Simulation summary

| compound | space group | case | theory | E_surf [J m-2] |
|---|---|---|---|---|
| (010)-oriented HfO4W surface | No. 65 | film thickness 10.5 Å | PET-OMAD-S (machine-learned potential) | 1.12 |